Simulation summary

At the r2SCAN+rVV10 level, C2H6 adsorbed on bare GaN(10-10) (coverage 1.01 per nm², intact) shows a shortest non-bonded adsorbate H to surface Ga distance of 2.25 Å, a largest C-H bond length change upon adsorption of 0.014 Å and a largest adsorption-induced change in C-C bond length of 0.001 Å.